{"formula": "Ag2TlBiCl6", "sg": "R3", "case": "+3% biaxial strain in the (0001) plane", "xc": "r²SCAN+SOC", "volume [Å³/atom]": 28.7}
{"formula": "Ca2PtRh3", "sg": "R-3m", "xc": "PET-OMat-S (machine-learned potential)", "volume [Å³/atom]": 18.2}
{"formula": "rock salt tin monoarsenide", "sg": "Fm-3m, cubic", "xc": "PET-OMAD-S (machine-learned potential)", "volume [Å³/atom]": 23.3}
{"formula": "chromium diselenide", "sg": "Cmcm, orthorhombic", "xc": "DFT-LDA", "volume [Å³/atom]": 18.3}
{"formula": "magnesium bismuth fluoride (MgBi2F8)", "sg": "C2/m, monoclinic", "xc": "optB86b-vdW", "volume [Å³/atom]": 14.2}
{"formula": "GaAl2As2Sb", "sg": "Imm2, orthorhombic", "case": "(010)-plane biaxial strain: +3.6%", "xc": "DFT-LDA", "volume [Å³/atom]": 25.4}
{"formula": "elemental nitrogen", "sg": "Immm, orthorhombic", "case": "under 3 GPa pressure", "xc": "r²SCAN+D4", "volume [Å³/atom]": 14.9}
{"formula": "scandium aluminum nitride (Sc2AlN3)", "sg": "P-3m1, trigonal", "case": "(0001)-plane biaxial strain: -1.5%", "xc": "HSEsol", "volume [Å³/atom]": 9.9}
{"formula": "Ag2Au4In", "sg": "Cm", "xc": "DFT (r2SCAN)", "volume [Å³/atom]": 18.0}
{"formula": "NiCo2SiGe", "sg": "P-6m2, hexagonal", "case": "under 12 GPa pressure", "xc": "PET-OMat-S (machine-learned potential)", "volume [Å³/atom]": 11.7}
{"formula": "B20 RuGe", "sg": "P2_13, cubic", "case": "(111)-plane biaxial strain: +0.75%", "xc": "hybrid DFT (HSE06)", "volume [Å³/atom]": 14.2}
{"formula": "NaCaLuH6", "sg": "P-6", "case": "at 5 GPa", "xc": "hybrid DFT (HSE06)", "volume [Å³/atom]": 10.0}
{"formula": "CdHg2ZnTe4", "sg": "Amm2", "xc": "Stillinger-Weber (force field)", "volume [Å³/atom]": 32.4}
{"formula": "Rb2CaMgF6", "sg": "Fm-3m", "xc": "r²SCAN+D3(BJ)", "volume [Å³/atom]": 15.1}
{"formula": "Mo-Al compound MoAl7", "sg": "P2/m, monoclinic", "xc": "DFT-LDA", "volume [Å³/atom]": 15.4}
{"formula": "Mg3HgS4", "sg": "P-43m", "case": "-0.75% uniaxial strain along [001]", "xc": "PET-OMAD-S (machine-learned potential)", "volume [Å³/atom]": 23.1}